Calculated properties

[r2SCAN with the gap of HSE06, with independent particles] orthorhombic La3SbO3 (space group Fmmm), gap: HSE06, wavelength: 193, period: 100, width: 30, height: 150: thin-film refractive index (n) at λ = 193 nm = 1.97, extinction coefficient k of the film at 193 nm = 1.25